| Compound | System | Theory | Initial length of the Cl–Si bond to the surface [Å] | Bader partial charge on the recoil chlorine atom before it is kicked [e] |
|---|---|---|---|---|
| chlorine-modified silicon (100) (starting surface: clean, p(2×2) asymmetric dimers, amount added: 8.5 atoms/nm²) | recoil ejection of Cl from the surface, topmost Cl, bonded to 1 surface Si atom, initial velocity along the outward normal, 1.18 nm² supercell, T = 0 K | r2SCAN | 2.03 | -0.73 |